DFT results

At the PBEsol (partly with r2SCAN force constants) + T-matrix and Boltzmann transport level, the point defect $\mathrm{Cd_{C}}$ in β-SiC (charge +1, 3 unpaired electrons, no free-carrier scattering, 1e20 defects/cm³) (remark: the same calculation in r2SCAN missed its lab check on dopants that give free carriers; leaves out scattering by the defect's spin or reorientation; may not be converged in the phonon mesh; from a small supercell, whose images affect the defect strongly) shows a LTC at 300 K with the defect modelled solely by its mass difference ΔM of 183 W m⁻¹ K⁻¹.
At the PBEsol (partly with r2SCAN force constants) + T-matrix and Boltzmann transport level, the point defect $\mathrm{Al_{In}}$ in bixbyite In$_{2}$O$_{3}$ in #206 (S6-symmetric In site, charge +2, no free-carrier scattering, 1e20 defects/cm³) (remark: the same calculation in r2SCAN missed its lab check on dopants that give free carriers; rough, as an atom is too loosely held to be harmonic) shows a LTC at 300 K with the defect modelled solely by its mass difference ΔM of 12.3 W m⁻¹ K⁻¹.